First-principles data

crystal  space group  system  measured  theory  remark  result
Mo4Se3Te5  Pm, No. 6  ε_[010] = +1%, uniaxial  -  DFT (LDA)  doubtful: the average over energy may be far from the value at the Fermi level itself, and can even change the other way  density of states within about 0.4 eV of the Fermi energy 0.378 states/eV per atom
HfW3S4O4  Cmmm  -1.5% biaxial strain in the (001) plane  -  DFT-PBE  -  density of states within about 0.4 eV of the Fermi energy 0.430 states/eV per atom; energy difference ΔE with respect to the unstrained lattice 7.332 meV atom⁻¹; average in-plane stress (σxx + σyy)/2 (tensile > 0) -5.024 GPa
SnZrGe2Se8  Pmm2, No. 25  pressure: 2 GPa  -  DFT (LDA)  -  density of states within about 0.4 eV of the Fermi energy 0.463 states/eV per atom
NbTaSi2  Pmm2, No. 25  pressure: 2.5 GPa  -  RPBE  -  density of states within about 0.4 eV of the Fermi energy 0.470 states/eV per atom
SnMoS2Se2  P3m1, No. 156  (0001) biaxial strain, ε = +1.5%  -  DFT (LDA)  -  density of states within about 0.4 eV of the Fermi energy 0.227 states/eV per atom
Si6C5Ge  Cm  at 4 GPa  -  DFT-PBE  -  density of states within about 0.4 eV of the Fermi energy 0.088 states/eV per atom
TaNbO4  Pmmm, No. 47  -  -  DFT-r2SCAN  -  density of states within about 0.4 eV of the Fermi energy 0.375 states/eV per atom
MoReSn2S8  P3m1  +3% biaxial strain in the (0001) plane, other dimensions held  -  DFT (LDA)  -  density of states within about 0.4 eV of the Fermi energy 0.246 states/eV per atom
NbO2  C2/m, No. 12  (100) biaxial strain, ε = +2.4%  -  r²SCAN+rVV10  -  density of states within about 0.4 eV of the Fermi energy 0.253 states/eV per atom
PtFeNi6  Cmmm, No. 65  -  -  DFT-PBE  -  density of states within about 0.4 eV of the Fermi energy 1.157 states/eV per atom; spin polarisation of the electronic states near the Fermi level -51.99 %; largest local magnetic moment (spin contribution) 2.860 μ_B
Ag4Cu5Sn2Sb  Cm, No. 8  (001) biaxial strain, ε = -3%  -  DFT-PBEsol  -  density of states within about 0.4 eV of the Fermi energy 0.294 states/eV per atom; energy difference ΔE with respect to the unstrained lattice 11.26 meV atom⁻¹; average in-plane stress (σxx + σyy)/2 (tensile > 0) -3.588 GPa
L10 NiFe  P4/mmm  -  Fe0.5Ni0.5 (alloy, Fm-3m): ordered moment 2.6 μB (for Fe, neutron diffraction and magnetometry)  DFT (LDA)  -  density of states within about 0.4 eV of the Fermi energy 0.982 states/eV per atom; spin polarisation of the electronic states near the Fermi level -12.98 %; largest local magnetic moment (spin contribution) 2.399 μ_B
GaSiGe2  P-1, No. 2  -  -  PBE+D3(BJ)  doubtful  density of states within about 0.4 eV of the Fermi energy 0.336 states/eV per atom
vesignieite BaH2Cu3V2O10  C2/m, No. 12  +2% equibiaxial strain in (010), other strain components zero  -  DFT-PBE  -  density of states within about 0.4 eV of the Fermi energy 0.431 states/eV per atom; energy difference ΔE with respect to the unstrained lattice 6.129 meV atom⁻¹; average in-plane stress (σxx + σyy)/2 (tensile > 0) 3.710 GPa
CuRh2P2I2  F-43m, No. 216  -  -  DFT-r2SCAN  doubtful  density of states within about 0.4 eV of the Fermi energy 0.528 states/eV per atom
VSnSe4  P-3m1, No. 164  ε_[11-20] = +1%, uniaxial  -  PBE+D3(BJ)  -  density of states within about 0.4 eV of the Fermi energy 0.485 states/eV per atom; spin polarisation of the electronic states near the Fermi level 70.26 %; largest local magnetic moment (spin contribution) 1.340 μ_B; energy difference ΔE with respect to the unstrained lattice 0.438 meV atom⁻¹; uniaxial stress (tension positive) 0.671 GPa
Nb2Mo2Se5Te3  Pm, No. 6  -  -  PBE+D3(BJ)  -  density of states within about 0.4 eV of the Fermi energy 0.433 states/eV per atom
Co3NiSi8  Cmmm, No. 65  ε_[010] = -1%, uniaxial  -  DFT-PBEsol  -  density of states within about 0.4 eV of the Fermi energy 0.257 states/eV per atom; energy difference ΔE with respect to the unstrained lattice 0.602 meV atom⁻¹; uniaxial stress (tension positive) -1.467 GPa
WAl5  P6322, No. 182  ε_[0001] = +0.8%, uniaxial  -  DFT-r2SCAN  -  density of states within about 0.4 eV of the Fermi energy 0.170 states/eV per atom; energy difference ΔE with respect to the unstrained lattice 0.915 meV atom⁻¹; uniaxial stress (tension positive) 2.269 GPa
LuLaIr6B4  P6/mmm, No. 191  ε_[0001] = +1.5%, uniaxial  -  DFT-PBE  -  density of states within about 0.4 eV of the Fermi energy 0.357 states/eV per atom; uniaxial stress (tension positive) 4.013 GPa
MoWN2  P-6m2, No. 187  P-6m2 atomic arrangement with 25% mixed pairs  -  WC  -  density of states within about 0.4 eV of the Fermi energy 0.572 states/eV per atom
SnSi5C3Ge3  Pm  -  -  DFT-PBEsol  -  density of states within about 0.4 eV of the Fermi energy 0.229 states/eV per atom
YNi4B  P6/mmm, No. 191  -  -  DFT-r2SCAN  -  density of states within about 0.4 eV of the Fermi energy 0.558 states/eV per atom
Bi2Se  P-3m1, No. 164  -  -  PBE+D3  -  density of states within about 0.4 eV of the Fermi energy 0.450 states/eV per atom
D023 MnPd3  I4/mmm, No. 139  nonmagnetic calculation  -  DFT-PBEsol  -  density of states within about 0.4 eV of the Fermi energy 1.931 states/eV per atom; E − EFM (FM-initialized reference) 1435 meV per Mn atom
ScCr2  P63/mmc, No. 194  -  -  WC  -  density of states within about 0.4 eV of the Fermi energy 1.363 states/eV per atom
Ga4Al3N4Sb3  Cm, No. 8  -  -  DFT (LDA)  -  density of states within about 0.4 eV of the Fermi energy 0.176 states/eV per atom
Ti3VO8  C2/m, No. 12  -  -  DFT-PBE  doubtful  density of states within about 0.4 eV of the Fermi energy 0.281 states/eV per atom; spin polarisation of the electronic states near the Fermi level 86.90 %
GaB12C2  R-3m, No. 166  -  -  PBE+D3  doubtful: the average over energy may be far from the value at the Fermi level itself, and can even change the other way  density of states within about 0.4 eV of the Fermi energy 0.126 states/eV per atom
RhCo  Imma, No. 74  -  -  DFT-PBE  -  density of states within about 0.4 eV of the Fermi energy 1.475 states/eV per atom; spin polarisation of the electronic states near the Fermi level -24.53 %; largest local magnetic moment (spin contribution) 1.806 μ_B; energy relative to the R-3m ordering 2.891 meV atom⁻¹
La5Sb3  P63/mcm, No. 193  lattice parameters set to La5Pb3 values  -  PBE+D3(BJ)  -  density of states within about 0.4 eV of the Fermi energy 0.973 states/eV per atom
Zr4RuPt3Si4  Pm  +2% uniaxial strain along [010]  -  DFT-PBE  -  density of states within about 0.4 eV of the Fermi energy 0.528 states/eV per atom; energy difference ΔE with respect to the unstrained lattice 3.945 meV atom⁻¹; uniaxial stress (tension positive) 3.760 GPa